Formula; Space group; Case; Method; Result
Nb₂S₂Te; Cm; -; DFT (r2SCAN); density of states within about 0.4 eV of the Fermi level 0.342 states/eV per atom
HfSe₃TaTe; P3m1; neutral Ta_Hf, 24-atom cell; BEEF-vdW; density of states within about 0.4 eV of the Fermi level 0.450 states/eV per atom
Al₃Ir₂Rh; P4/mmm; -; r2SCAN+SOC; density of states within about 0.4 eV of the Fermi level 0.269 states/eV per atom
rutile vanadium dioxide; P4₂/mnm; -; HSE12; "density of states within about 0.4 eV of the Fermi level 0.003 states/eV per atom; largest spin moment on one atom 0.882 μB"